DFT results

Formula  Symmetry  Functional  Remark  Result
PtS2 on Mo0.75W0.25S2  -  r2SCAN+rVV10  -  interlayer adhesion energy 16.1 meV/Å²; interlayer distance 3.39 angstrom; interface dipole barrier 0.00538 eV
TiV$_4$WB$_2$  Amm2, No. 38  r2SCAN  the magnetic order is undecided  maximum magnetic moment on an individual atom 0.62 Bohr magnetons; magnetization 0.00 T; absolute spin polarisation at the Fermi level 0.00 %; energy of the lowest non-ferromagnetic order relative to the ferromagnetic state -3 meV per magnetic atom
P63/mmc Nb2GaC(0001) on P63mc CdS(0001)A  -  r2SCAN+rVV10 with HSE06 band edges  this method failed a lab check: a barrier's change between two metals on one substrate  electron barrier height 0.287 eV; hole barrier height 1.90 eV
ZnTe/MgS$_{0.9375}$Se$_{0.0625}$ heterostructure on Zn$_{0.5625}$Cd$_{0.4375}$Se(001)  -  HSE06+SOC  -  conduction band step from ZnTe to MgS$_{0.9375}$Se$_{0.0625}$ -0.275 eV; valence band step from MgS$_{0.9375}$Se$_{0.0625}$ to ZnTe 2.41 eV; theoretical band gap of ZnTe 2.02 eV; theoretical band gap of MgS$_{0.9375}$Se$_{0.0625}$ 4.15 eV